Simulation summary

* Co<sub>3</sub>In<sub>2</sub>O<sub>8</sub> (space group C2/m, monoclinic), double counting: following, bands: r2scan, kelvin: 600, wavelength: 5000: r2SCAN+DMFT at 600 K with no U on the anions paramagnetic gap from the DMFT optics calculation 0.0 eV, DMFT reflectance at 5000 nm 55 %, fraction of incident solar energy absorbed by the flat metal surface in DMFT 75.8 %, daylight transmittance of a 10 nm film of the metal from dynamical mean-field theory 61 %
* Ti<sub>5</sub>CN<sub>4</sub> (space group C2/m, monoclinic), double counting: following, bands: r2scan, kelvin: 600, wavelength: 5000: r2SCAN+DMFT at 600 K with no U on the anions paramagnetic gap from the DMFT optics calculation 0.0 eV, DMFT reflectance at 5000 nm 94 %, optical absorption coefficient α at λ = 5000 nm (DMFT) 55.2 per μm, DMFT optical conductivity integrated up to 0.5 eV, normalized to the band-structure value 95 %, flat-surface solar absorptivity calculated by DMFT 36 %, daylight transmittance of a 10 nm film of the metal from dynamical mean-field theory 68 %
* CeFe2Al8 intermetallic (space group Pbam, orthorhombic), u: 9.0, j: 0.95, double counting: fixed, bands: r2scan, kelvin: 600, wavelength: 5000: r2SCAN+DMFT at 600 K with U = 9 eV, J = 0.95 eV, a fixed double counting and no 4f levels on trivalent Ce paramagnetic gap from the DMFT optics calculation 0.0 eV, DMFT reflectance at 5000 nm 77 %, optical absorption coefficient α at λ = 5000 nm (DMFT) 19.6 per μm, DMFT optical conductivity integrated up to 0.5 eV, normalized to the band-structure value 97 %, fraction of incident solar energy absorbed by the flat metal surface in DMFT 43.2 %, daylight transmittance of a 10 nm film of the metal from dynamical mean-field theory 19 %
* TbMn<sub>4</sub>Si<sub>2</sub> (space group P4<sub>2</sub>/mnm, tetragonal), double counting: fixed, bands: r2scan, kelvin: 600, wavelength: 730: r2SCAN+DMFT at 600 K with a fixed double counting (remark: 4f levels left out) paramagnetic gap from the DMFT optics calculation 0.0 eV, DMFT reflectance at 730 nm 58 %, optical absorption coefficient α at λ = 730 nm (DMFT) 61.4 per μm, DMFT optical conductivity integrated up to 0.5 eV, normalized to the band-structure value 84 %, fraction of incident solar energy absorbed by the flat metal surface in DMFT 43 %, daylight transmittance of a 10 nm film of the metal from dynamical mean-field theory 26 %
* Fe<sub>6</sub>CoSi (space group R-3m, rhombohedral), double counting: fixed, bands: r2scan, kelvin: 600, wavelength: 5000: r2SCAN+DMFT at 600 K with a fixed double counting paramagnetic gap from the DMFT optics calculation 0.0 eV, DMFT reflectance at 5000 nm 85 %, optical absorption coefficient α at λ = 5000 nm (DMFT) 31.4 per μm, DMFT optical conductivity integrated up to 0.5 eV, normalized to the band-structure value 58 %, flat-surface solar absorptivity calculated by DMFT 35.1 %, daylight transmittance of a 10 nm film of the metal from dynamical mean-field theory 20 %
* CaFeO2 (space group P-421m), u: 10.0, double counting: following, bands: pbesol, kelvin: 600, wavelength: 633: PBEsol+DMFT at 600 K with U = 10 eV and no U on the anions paramagnetic gap from the DMFT optics calculation 1.4 eV, DMFT reflectance at 633 nm 15 %, optical absorption coefficient α at λ = 633 nm (DMFT) 1.8 per μm, photon energy at α = 5 × 10⁴ cm⁻¹ for an insulator in DMFT 2.4 eV, α<sub>sol</sub> (200 nm insulator film, DMFT) 30 %
* L12 FeNi3 (space group Pm-3m), double counting: fixed, bands: pbesol, kelvin: 600, wavelength: 5000: PBEsol+DMFT at 600 K with a fixed double counting paramagnetic gap from the DMFT optics calculation 0.0 eV, DMFT reflectance at 5000 nm 86 %, optical absorption coefficient α at λ = 5000 nm (DMFT) 32.1 per μm, DMFT optical conductivity integrated up to 0.5 eV, normalized to the band-structure value 53 %, fraction of incident solar energy absorbed by the flat metal surface in DMFT 30 %, daylight transmittance of a 10 nm film of the metal from dynamical mean-field theory 26 %
* LiFeSi (space group P2<sub>1</sub>/m, monoclinic), double counting: fixed, bands: r2scan, kelvin: 600, wavelength: 5000: r2SCAN+DMFT at 600 K with a fixed double counting paramagnetic gap from the DMFT optics calculation 0.0 eV, DMFT reflectance at 5000 nm 83 %, optical absorption coefficient α at λ = 5000 nm (DMFT) 26.2 per μm, DMFT optical conductivity integrated up to 0.5 eV, normalized to the band-structure value 80 %, flat-surface solar absorptivity calculated by DMFT 47.3 %, daylight transmittance of a 10 nm film of the metal from dynamical mean-field theory 28 %
* Fe8Ir (space group I4/mmm), u: 0.0, j: 0.0, double counting: fixed, kelvin: 600, wavelength: 248: r2SCAN+DMFT at 600 K with U = 0 eV, J = 0 eV and a fixed double counting paramagnetic gap from the DMFT optics calculation 0.0 eV, DMFT reflectance at 248 nm 57 %, optical absorption coefficient α at λ = 248 nm (DMFT) 117.2 per μm, DMFT optical conductivity integrated up to 0.5 eV, normalized to the band-structure value 100 %, fraction of incident solar energy absorbed by the flat metal surface in DMFT 27 %, daylight transmittance of a 10 nm film of the metal from dynamical mean-field theory 12 %
* ScTi4N6 (space group C2/m), double counting: following, bands: r2scan, kelvin: 600, wavelength: 5000: r2SCAN+DMFT at 600 K with no U on the anions paramagnetic gap from the DMFT optics calculation 0.0 eV, DMFT reflectance at 5000 nm 92 %, optical absorption coefficient α at λ = 5000 nm (DMFT) 32.9 per μm, DMFT optical conductivity integrated up to 0.5 eV, normalized to the band-structure value 93 %, flat-surface solar absorptivity calculated by DMFT 64.7 %, daylight transmittance of a 10 nm film of the metal from dynamical mean-field theory 47 %
* Ti<sub>4</sub>N<sub>3</sub> (space group R-3m, rhombohedral), double counting: following, bands: r2scan, kelvin: 600, wavelength: 5000: r2SCAN+DMFT at 600 K with no U on the anions paramagnetic gap from the DMFT optics calculation 0.0 eV, DMFT reflectance at 5000 nm 87 %, optical absorption coefficient α at λ = 5000 nm (DMFT) 29.6 per μm, DMFT optical conductivity integrated up to 0.5 eV, normalized to the band-structure value 99 %, flat-surface solar absorptivity calculated by DMFT 39.5 %, daylight transmittance of a 10 nm film of the metal from dynamical mean-field theory 34 %
* cubic Co<sub>2</sub>NbSn, double counting: fixed, bands: r2scan, kelvin: 600, wavelength: 5000: r2SCAN+DMFT at 600 K with a fixed double counting paramagnetic gap from the DMFT optics calculation 0.0 eV, DMFT reflectance at 5000 nm 81 %, optical absorption coefficient α at λ = 5000 nm (DMFT) 22.0 per μm, DMFT optical conductivity integrated up to 0.5 eV, normalized to the band-structure value 79 %, flat-surface solar absorptivity calculated by DMFT 42.4 %, daylight transmittance of a 10 nm film of the metal from dynamical mean-field theory 13 %
* Sc<sub>2</sub>Ti<sub>2</sub>N<sub>3</sub> (space group I4/mmm, tetragonal), double counting: following, bands: r2scan, kelvin: 600, wavelength: 633: r2SCAN+DMFT at 600 K with no U on the anions paramagnetic gap from the DMFT optics calculation 0.0 eV, DMFT reflectance at 633 nm 47 %, optical absorption coefficient α at λ = 633 nm (DMFT) 46.9 per μm, DMFT optical conductivity integrated up to 0.5 eV, normalized to the band-structure value 92 %, fraction of incident solar energy absorbed by the flat metal surface in DMFT 51 %, daylight transmittance at a film thickness of 10 nm from dynamical mean-field theory 41.3 %
* FeCo3Ge (space group Cmcm), j: 0.6, double counting: fixed, bands: r2scan, kelvin: 600, wavelength: 5000: r2SCAN+DMFT at 600 K with J = 0.6 eV and a fixed double counting paramagnetic gap from the DMFT optics calculation 0.0 eV, DMFT reflectance at 5000 nm 84 %, optical absorption coefficient α at λ = 5000 nm (DMFT) 28.4 per μm, DMFT optical conductivity integrated up to 0.5 eV, normalized to the band-structure value 67 %, fraction of incident solar energy absorbed by the flat metal surface in DMFT 38.5 %, daylight transmittance of a 10 nm film of the metal from dynamical mean-field theory 25 %
* Fe5Co4Ge (space group R-3m), double counting: fixed, bands: r2scan, kelvin: 600, wavelength: 5000: r2SCAN+DMFT at 600 K with a fixed double counting paramagnetic gap from the DMFT optics calculation 0.0 eV, DMFT reflectance at 5000 nm 83 %, optical absorption coefficient α at λ = 5000 nm (DMFT) 27.4 per μm, DMFT optical conductivity integrated up to 0.5 eV, normalized to the band-structure value 55 %, flat-surface solar absorptivity calculated by DMFT 33.3 %, daylight transmittance of a 10 nm film of the metal from dynamical mean-field theory 20 %
* CoTi<sub>2</sub>O<sub>5</sub> (space group Cmcm, orthorhombic), u: 11.0, double counting: following, bands: r2scan, kelvin: 600, wavelength: 633: r2SCAN+DMFT at 600 K with U = 11 eV and no U on the anions paramagnetic gap from the DMFT optics calculation 2.6 eV, DMFT reflectance at 633 nm 16 %, optical absorption coefficient α at λ = 633 nm (DMFT) 0.0 per μm, photon energy at α = 5 × 10⁴ cm⁻¹ for an insulator in DMFT 3.2 eV, α<sub>sol</sub> (200 nm insulator film, DMFT) 7.2 %
* cubic perovskite BaNbO<sub>3</sub>, double counting: following, kelvin: 600, wavelength: 633: r2SCAN+DMFT at 600 K with no U on the anions paramagnetic gap from the DMFT optics calculation 0.0 eV, daylight transmittance of a 10 nm film of the metal from dynamical mean-field theory 91 %
* CaTi<sub>2</sub>N<sub>3</sub> (space group P-3m1, trigonal), double counting: following, bands: r2scan, kelvin: 600, wavelength: 5000: r2SCAN+DMFT at 600 K with no U on the anions paramagnetic gap from the DMFT optics calculation 0.0 eV, DMFT reflectance at 5000 nm 92 %, optical absorption coefficient α at λ = 5000 nm (DMFT) 34.9 per μm, DMFT optical conductivity integrated up to 0.5 eV, normalized to the band-structure value 96 %, flat-surface solar absorptivity calculated by DMFT 60.3 %, daylight transmittance of a 10 nm film of the metal from dynamical mean-field theory 62 %
* Mn<sub>2</sub>FeSi (space group F-43m, cubic), j: 0.2, double counting: fixed, bands: r2scan, kelvin: 600, wavelength: 5000: r2SCAN+DMFT at 600 K with J = 0.2 eV and a fixed double counting paramagnetic gap from the DMFT optics calculation 0.0 eV, DMFT reflectance at 5000 nm 80 %, optical absorption coefficient α at λ = 5000 nm (DMFT) 21.5 per μm, DMFT optical conductivity integrated up to 0.5 eV, normalized to the band-structure value 76 %, fraction of incident solar energy absorbed by the flat metal surface in DMFT 35 %, daylight transmittance of a 10 nm film of the metal from dynamical mean-field theory 16 %
* CaCu5-type LaNi<sub>5</sub>, double counting: fixed, kelvin: 600, wavelength: 250: r2SCAN+DMFT at 600 K with a fixed double counting paramagnetic gap from the DMFT optics calculation 0.0 eV, DMFT reflectance at 250 nm 50 %, optical absorption coefficient α at λ = 250 nm (DMFT) 115.1 per μm, DMFT optical conductivity integrated up to 0.5 eV, normalized to the band-structure value 87 %, fraction of incident solar energy absorbed by the flat metal surface in DMFT 37 %, daylight transmittance of a 10 nm film of the metal from dynamical mean-field theory 22 % [experiment: LaNi5 (Haucke compound, P6/mmm): band gap 0 eV (a metal, no gap)]
* Ti<sub>5</sub>N<sub>4</sub> (space group I4/m, tetragonal), double counting: following, bands: r2scan, kelvin: 600, wavelength: 633: r2SCAN+DMFT at 600 K with no U on the anions paramagnetic gap from the DMFT optics calculation 0.0 eV, DMFT reflectance at 633 nm 69 %, optical absorption coefficient α at λ = 633 nm (DMFT) 81.5 per μm, DMFT optical conductivity integrated up to 0.5 eV, normalized to the band-structure value 97 %, fraction of incident solar energy absorbed by the flat metal surface in DMFT 36 %, daylight transmittance at a film thickness of 10 nm from dynamical mean-field theory 30.4 %
* Heusler Co<sub>2</sub>TiAl, double counting: fixed, kelvin: 600, wavelength: 365: r2SCAN+DMFT at 600 K with a fixed double counting paramagnetic gap from the DMFT optics calculation 0.0 eV, DMFT reflectance at 365 nm 63 %, optical absorption coefficient α at λ = 365 nm (DMFT) 128.3 per μm, DMFT optical conductivity integrated up to 0.5 eV, normalized to the band-structure value 80 %, fraction of incident solar energy absorbed by the flat metal surface in DMFT 46 %, daylight transmittance of a 10 nm film of the metal from dynamical mean-field theory 19 %
* Tb<sub>2</sub>Co<sub>2</sub>Ge (space group Cmmm, orthorhombic), double counting: fixed, bands: r2scan, kelvin: 600, wavelength: 5000: r2SCAN+DMFT at 600 K with a fixed double counting (remark: 4f levels left out) paramagnetic gap from the DMFT optics calculation 0.0 eV, DMFT reflectance at 5000 nm 86 %, optical absorption coefficient α at λ = 5000 nm (DMFT) 31.1 per μm, DMFT optical conductivity integrated up to 0.5 eV, normalized to the band-structure value 105 %, flat-surface solar absorptivity calculated by DMFT 40.4 %, daylight transmittance of a 10 nm film of the metal from dynamical mean-field theory 25 %
* Ti<sub>4</sub>N<sub>5</sub> (space group I4/m, tetragonal), double counting: following, bands: r2scan, kelvin: 600, wavelength: 5000: r2SCAN+DMFT at 600 K with a U on the anions paramagnetic gap from the DMFT optics calculation 0.0 eV, DMFT reflectance at 5000 nm 92 %, optical absorption coefficient α at λ = 5000 nm (DMFT) 31.0 per μm, DMFT optical conductivity integrated up to 0.5 eV, normalized to the band-structure value 92 %, fraction of incident solar energy absorbed by the flat metal surface in DMFT 65.9 %, daylight transmittance of a 10 nm film of the metal from dynamical mean-field theory 64 %